Relaxed structures from a DFT study of ZrCl4 adsorbed on AlN(10-10), with one OH on each top Al and one H on each top N

They can include metastable forms and reference structures, such as a clean host or a free molecule. Learned potentials proposed many of the starting structures, and made any amorphous part.

A slab (Al48Cl4H24N48O12Zr), relaxed in r2SCAN+rVV10 with the first 66 atoms held:
137
Lattice="10.556 0 0 -4.6852 8.7729 0 0 0 34" pbc="T T F"
H 3.759 1.331 5
H 6.495 2.793 5.001
H -1.322 4.256 5
H 1.415 5.717 5.001
H 4.154 7.18 5
H -3.665 8.642 5.001
O 1.744 0.235 5.521
O 4.482 1.697 5.521
O 7.219 3.159 5.521
O -0.599 4.622 5.521
O 2.139 6.083 5.521
O 4.877 7.546 5.521
H 8.129 1.276 6.295
H 0.311 2.738 6.295
H 3.049 4.2 6.295
H 5.787 5.662 6.295
H -2.032 7.125 6.295
H 0.706 8.587 6.295
Al 1.382 0.71 7.15
N 8.305 0.917 7.241
Al 4.12 2.172 7.15
N 0.487 2.38 7.241
Al 6.857 3.634 7.15
N 3.225 3.842 7.241
Al -0.961 5.096 7.15
N 5.963 5.304 7.241
Al 1.777 6.558 7.15
N -1.856 6.766 7.241
Al 4.515 8.021 7.15
N 0.882 8.228 7.241
Al 6.636 0.75 8.088
N 3.014 0.944 8.072
Al -1.182 2.212 8.088
N 5.751 2.406 8.072
Al 1.556 3.675 8.088
N 8.489 3.868 8.072
Al 4.293 5.137 8.088
N 0.671 5.33 8.072
Al -3.525 6.599 8.088
N 3.409 6.792 8.072
Al -0.787 8.061 8.088
N -4.409 8.254 8.072
N 6.924 0.212 9.869
Al 2.738 1.462 9.861
N -0.894 1.675 9.868
Al 5.475 2.924 9.861
N 1.844 3.137 9.868
Al -2.343 4.386 9.861
N 4.582 4.599 9.869
Al 0.395 5.848 9.861
N -3.237 6.061 9.869
Al 3.133 7.31 9.861
N -0.499 7.523 9.869
Al -4.685 8.772 9.861
Al 5.278 0.001 10.768
N 1.645 0.212 10.762
Al 8.015 1.463 10.768
N 4.383 1.675 10.762
Al 0.197 2.925 10.768
N 7.121 3.137 10.762
Al 2.935 4.387 10.768
N -0.697 4.599 10.762
Al 5.673 5.849 10.768
N 2.041 6.061 10.762
Al -2.145 7.311 10.768
N 4.778 7.523 10.762
Al 1.368 0.731 12.551
N 8.291 0.944 12.562
Al 4.107 2.192 12.552
N 0.476 2.405 12.553
Al 6.845 3.654 12.552
N 3.214 3.868 12.556
Al -0.974 5.118 12.551
N 5.948 5.328 12.556
Al 1.763 6.581 12.555
N -1.869 6.79 12.553
Al 4.501 8.043 12.555
N 0.87 8.256 12.562
Al 1.565 3.656 13.449
N -2.064 3.867 13.45
Al -3.514 6.581 13.448
Al 6.647 0.729 13.472
N 3.014 0.942 13.45
Al -1.167 2.195 13.457
N 5.753 2.405 13.451
Al 4.303 5.119 13.453
N 0.671 5.329 13.453
N 3.408 6.794 13.46
Al -0.78 8.039 13.457
N -4.408 8.255 13.453
Al -0.007 0.024 15.236
Al 2.728 1.481 15.231
N -0.876 1.682 15.239
Al 5.47 2.934 15.232
N 1.85 3.141 15.231
Al -2.353 4.405 15.23
N 4.583 4.596 15.248
Al 0.378 5.867 15.237
N 7.311 6.057 15.23
Al 3.119 7.336 15.246
N -0.516 7.512 15.239
N 6.921 0.216 15.275
N 1.665 0.187 16.083
N 4.393 1.65 16.066
N 7.137 3.114 16.066
Al 2.938 4.379 16.124
N -0.687 4.568 16.083
Al 5.677 5.842 16.124
N 2.048 6.035 16.077
N 4.795 7.503 16.077
Al 8.049 1.456 16.175
Al 0.222 2.908 16.17
Al -2.146 7.281 16.17
Al 0.578 8.743 16.176
H 1.489 0.537 17.032
H 4.28 1.95 17.042
H 6.95 3.374 17.042
H -0.88 4.907 17.033
H 1.898 6.358 17.044
H 4.611 7.808 17.043
O 8.589 1.089 17.767
O 0.788 2.539 17.773
O 3.238 3.9 17.803
O 5.911 5.326 17.802
O -2.155 6.604 17.773
O 0.58 8.089 17.768
H 2.459 3.422 18.167
H 6.743 5.706 18.163
H 0.164 2.257 18.449
H -1.572 6.963 18.448
H 8.031 1.077 18.548
H 0.894 8.55 18.548
Cl 5.745 2.422 19.064
Cl 3.433 6.745 19.153
Zr 4.579 4.608 19.485
Cl 2.979 3.663 20.944
Cl 6.255 5.416 20.941

A slab (Al48Cl4H24N48O12Zr), relaxed in r2SCAN+rVV10 with the first 66 atoms held:
137
Lattice="10.556 0 0 -4.6852 8.7729 0 0 0 34" pbc="T T F"
H 3.759 1.331 5
H 6.495 2.793 5.001
H -1.322 4.256 5
H 1.415 5.717 5.001
H 4.154 7.18 5
H -3.665 8.642 5.001
O 1.744 0.235 5.521
O 4.482 1.697 5.521
O 7.219 3.159 5.521
O -0.599 4.622 5.521
O 2.139 6.083 5.521
O 4.877 7.546 5.521
H 8.129 1.276 6.295
H 0.311 2.738 6.295
H 3.049 4.2 6.295
H 5.787 5.662 6.295
H -2.032 7.125 6.295
H 0.706 8.587 6.295
Al 1.382 0.71 7.15
N 8.305 0.917 7.241
Al 4.12 2.172 7.15
N 0.487 2.38 7.241
Al 6.857 3.634 7.15
N 3.225 3.842 7.241
Al -0.961 5.096 7.15
N 5.963 5.304 7.241
Al 1.777 6.558 7.15
N -1.856 6.766 7.241
Al 4.515 8.021 7.15
N 0.882 8.228 7.241
Al 6.636 0.75 8.088
N 3.014 0.944 8.072
Al -1.182 2.212 8.088
N 5.751 2.406 8.072
Al 1.556 3.675 8.088
N 8.489 3.868 8.072
Al 4.293 5.137 8.088
N 0.671 5.33 8.072
Al -3.525 6.599 8.088
N 3.409 6.792 8.072
Al -0.787 8.061 8.088
N -4.409 8.254 8.072
N 6.924 0.212 9.869
Al 2.738 1.462 9.861
N -0.894 1.675 9.868
Al 5.475 2.924 9.861
N 1.844 3.137 9.868
Al -2.343 4.386 9.861
N 4.582 4.599 9.869
Al 0.395 5.848 9.861
N -3.237 6.061 9.869
Al 3.133 7.31 9.861
N -0.499 7.523 9.869
Al -4.685 8.772 9.861
Al 5.278 0.001 10.768
N 1.645 0.212 10.762
Al 8.015 1.463 10.768
N 4.383 1.675 10.762
Al 0.197 2.925 10.768
N 7.121 3.137 10.762
Al 2.935 4.387 10.768
N -0.697 4.599 10.762
Al 5.673 5.849 10.768
N 2.041 6.061 10.762
Al -2.145 7.311 10.768
N 4.778 7.523 10.762
Al 1.369 0.733 12.554
N 8.29 0.942 12.551
Al 4.105 2.193 12.556
N 0.477 2.406 12.554
Al 6.844 3.655 12.553
N 3.213 3.868 12.565
Al -0.973 5.118 12.551
N 5.95 5.329 12.559
Al 1.764 6.578 12.553
N -1.866 6.793 12.555
Al 4.502 8.042 12.552
N 0.868 8.253 12.556
Al 9.383 2.193 13.446
Al -3.51 6.581 13.448
Al 6.644 0.732 13.454
N 3.014 0.947 13.461
N 5.75 2.41 13.457
Al 1.564 3.652 13.465
N -2.067 3.87 13.452
Al 4.308 5.114 13.462
N 0.671 5.327 13.452
N 3.414 6.786 13.451
Al -0.778 8.044 13.457
N -4.405 8.251 13.451
Al -0.01 0.028 15.232
N 6.915 0.211 15.231
Al 2.73 1.484 15.25
N 9.661 1.673 15.214
Al 5.477 2.927 15.248
Al -2.345 4.401 15.236
Al 0.382 5.872 15.23
N -3.234 6.061 15.238
Al 3.116 7.34 15.226
N -0.511 7.519 15.242
N 1.842 3.138 15.26
N 4.597 4.595 15.272
N 1.657 0.193 16.088
N 4.403 1.643 16.087
N 7.152 3.104 16.078
N -0.679 4.58 16.084
Al 5.684 5.854 16.122
N 2.049 6.05 16.06
N 4.792 7.495 16.073
Al 8.038 1.419 16.157
Al 0.188 2.892 16.173
Al 2.93 4.39 16.157
Al -2.136 7.306 16.152
Al 0.606 8.738 16.175
H 1.469 0.533 17.042
H -0.854 4.896 17.044
H 1.854 6.395 17.01
H 4.572 7.869 17.009
H 4.269 1.914 17.067
H 6.975 3.303 17.07
O 8.225 0.757 17.734
O 0.722 8.058 17.75
O 0.231 2.227 17.75
O 3.19 4.043 17.822
O -2.126 6.667 17.791
O 6.17 5.591 17.853
H 7.103 6.003 18.055
H 8.884 1.167 18.306
H 5.993 4.792 18.423
H -1.623 7.116 18.481
H 1.178 8.519 18.46
H 0.492 2.67 18.57
Cl 5.832 2.908 19.126
Cl 3.013 1.062 19.538
Zr 3.346 3.475 19.617
Cl 1.056 3.893 20.306
Cl 4.212 5.233 20.975

A slab (Al48H24N48O12), relaxed in r2SCAN+rVV10 with the first 66 atoms held:
132
Lattice="10.556 0 0 -4.6852 8.7729 0 0 0 30" pbc="T T F"
H 3.759 1.331 5
H 6.495 2.793 5.001
H -1.322 4.256 5
H 1.415 5.717 5.001
H 4.154 7.18 5
H -3.665 8.642 5.001
O 1.744 0.235 5.521
O 4.482 1.697 5.521
O 7.219 3.159 5.521
O -0.599 4.622 5.521
O 2.139 6.083 5.521
O 4.877 7.546 5.521
H 8.129 1.276 6.295
H 0.311 2.738 6.295
H 3.049 4.2 6.295
H 5.787 5.662 6.295
H -2.032 7.125 6.295
H 0.706 8.587 6.295
Al 1.382 0.71 7.15
N 8.305 0.917 7.241
Al 4.12 2.172 7.15
N 0.487 2.38 7.241
Al 6.857 3.634 7.15
N 3.225 3.842 7.241
Al -0.961 5.096 7.15
N 5.963 5.304 7.241
Al 1.777 6.558 7.15
N -1.856 6.766 7.241
Al 4.515 8.021 7.15
N 0.882 8.228 7.241
Al 6.636 0.75 8.088
N 3.014 0.944 8.072
Al -1.182 2.212 8.088
N 5.751 2.406 8.072
Al 1.556 3.675 8.088
N 8.489 3.868 8.072
Al 4.293 5.137 8.088
N 0.671 5.33 8.072
Al -3.525 6.599 8.088
N 3.409 6.792 8.072
Al -0.787 8.061 8.088
N -4.409 8.254 8.072
N 6.924 0.212 9.869
Al 2.738 1.462 9.861
N -0.894 1.675 9.868
Al 5.475 2.924 9.861
N 1.844 3.137 9.868
Al -2.343 4.386 9.861
N 4.582 4.599 9.869
Al 0.395 5.848 9.861
N -3.237 6.061 9.869
Al 3.133 7.31 9.861
N -0.499 7.523 9.869
Al -4.685 8.772 9.861
Al 5.278 0.001 10.768
N 1.645 0.212 10.762
Al 8.015 1.463 10.768
N 4.383 1.675 10.762
Al 0.197 2.925 10.768
N 7.121 3.137 10.762
Al 2.935 4.387 10.768
N -0.697 4.599 10.762
Al 5.673 5.849 10.768
N 2.041 6.061 10.762
Al -2.145 7.311 10.768
N 4.778 7.523 10.762
Al 1.368 0.732 12.55
N 8.29 0.941 12.558
Al 4.107 2.195 12.552
N 0.473 2.405 12.553
Al 6.843 3.656 12.552
N 3.214 3.87 12.56
Al -0.974 5.119 12.552
N 5.946 5.329 12.56
Al 1.766 6.581 12.554
N -1.865 6.793 12.554
Al 4.5 8.04 12.554
N 0.873 8.255 12.558
N 3.016 0.941 13.448
N -2.065 3.866 13.448
N -4.409 8.255 13.448
Al 6.647 0.73 13.463
Al 9.384 2.192 13.453
N 5.752 2.406 13.456
Al 1.564 3.657 13.451
Al 4.304 5.116 13.474
N 0.672 5.333 13.453
Al -3.513 6.582 13.451
N 3.409 6.791 13.463
Al -0.773 8.041 13.455
Al -0.009 0.017 15.229
Al 2.723 1.488 15.224
N 9.658 1.67 15.237
Al 5.465 2.948 15.236
N 1.833 3.137 15.227
Al 8.199 4.407 15.226
Al 0.386 5.866 15.235
N -3.229 6.067 15.228
Al 3.125 7.327 15.246
N -0.489 7.527 15.244
N 6.921 0.21 15.259
N 4.578 4.601 15.273
N 1.663 0.187 16.073
N 4.391 1.658 16.081
N 7.135 3.11 16.079
N -0.686 4.57 16.073
N 2.05 6.038 16.102
N 4.799 7.495 16.084
Al 8.032 1.447 16.166
Al 0.207 2.9 16.155
Al 2.936 4.35 16.186
Al 5.703 5.826 16.184
Al -2.131 7.288 16.154
Al 0.592 8.767 16.167
H 1.479 0.542 17.019
H 4.173 2.057 17.006
H 6.939 3.49 17.016
H -0.884 4.907 17.022
H 4.635 7.848 17.034
H 1.882 6.35 17.063
O 8.45 0.997 17.794
O 0.538 2.406 17.787
O 3.152 3.743 17.785
O 6.062 5.305 17.785
O -1.915 6.732 17.787
O 0.818 8.257 17.823
H 2.374 3.357 18.206
H 6.812 5.722 18.225
H -0.201 2.02 18.271
H -1.164 7.087 18.272
H 7.786 0.627 18.38
H 5.301 0.061 18.561
